Calculated properties

According to r2SCAN on PBEsol geometries, Cl randomly substituted for C in tungsten monocarbide (WC) (space group P$\bar{6}$m2) (5.9 per 100 lattice sites, or 12% of the C sites) has an approximate W share of the projected DOS at the Fermi level of 96 %, an approximate C share of the projected DOS at the Fermi level of 3 % and an approximate Cl share of the projected DOS at the Fermi level of 1 %. At the r2SCAN on PBEsol geometries level, randomly placed Al vacancies in Al4Ca (space group I4/mmm) (6.0 per 100 lattice sites, or 8% of the Al sites) (remark: the lattice partly rebuilt itself on relaxing; a cell changed shape, which a film might not allow) shows an approximate Ca share of the projected DOS at the Fermi level of 29 % and an approximate Al share of the projected DOS at the Fermi level of 71 %. At the r2SCAN on PBEsol geometries level, random vacancies on the N sublattice of tantalum heminitride (Ta$_2$N) (space group P$\bar{3}$m1) (12.1 per 100 lattice sites, or 36% of the N sites) (remark: a cell changed shape, which a film might not allow) shows an approximate Ta share of the projected DOS at the Fermi level of 96 % and an approximate N share of the projected DOS at the Fermi level of 4 %. According to r2SCAN on PBEsol geometries, atomic site-swapping disorder in rhodium monosilicide (RhSi) (space group Pnma) (long-range order parameter 0.90, where 1 is ordered and 0 random) (remark: a cell changed shape, which a film might not allow) has an approximate Si share of the projected DOS at the Fermi level of 11 % and an approximate Rh share of the projected DOS at the Fermi level of 89 %.